Simulation summary

[PBEsol on HSE06 geometries] m-HfO2, copper at an interstitial site (Cu_i), charge 0, spin 1/2, about C1 symmetry, nucleus: Hf with 7 O at 2.05 to 2.24 Å, 4.83 Å from the atom with the most spin (remark: hardly checked against measurements for such a metal; this charge is never the stable one; the orbital term is left out, and may be large; the isotropic part lacks core polarization): ¹⁷⁷Hf Fermi contact hyperfine interaction = 23.6 MHz, ¹⁷⁷Hf dipolar HFC A_dip (A∥ = A_iso + 2A_dip) = -0.73 MHz